Compound & Space group & System & Theory & Work function φ [eV] \\
\hline
hexagonal RhNi3 & No. 194 & (0001) face, film thickness 6.1 Å & PBEsol & 5.21 \\
orthorhombic SrMg2Pt & No. 63 & (001) face, film thickness 4.1 Å & v2-sregTM & 3.26 \\
rhombohedral NbS2 & No. 160 & 2D sheet, 2L & r2SCAN+D3(BJ) & 5.45 \\
tetragonal TiIrCoAl & No. 99 & (110) face, film thickness 10.6 Å & LDA & 4.51 \\
Mg4Cu5Zn & P4/mmm & (110) surface, 4.4 Å film & vdW-DF2 & 3.16 \\
tetragonal Ba4Sr4Ca5 & No. 87 & (100) face, film thickness 14.8 Å & AM05 & 0.59 \\
tetragonal Sc2IrPt & No. 123 & (110) face, film thickness 4.5 Å & PBEsol & 3.74 \\
tetragonal IrCo4 & No. 87 & (110) face, film thickness 7.9 Å & PBEsol+SOC & 4.36 \\
hexagonal TiNi6Ge6 & No. 191 & (10-11) face, film thickness 3.8 Å & LDA & 4.63 \\
tetragonal Mg3PtPd2 & No. 123 & (101) face, film thickness 11.5 Å & HSE06 & 3.59 \\
Ti2WAl & Fm-3m & (110) surface, 8.9 Å film & HSE06 & 4.65 \\
trigonal Ti6NO2 & No. 162 & (11-20) face, film thickness 10.2 Å & PBEsol & 3.42 \\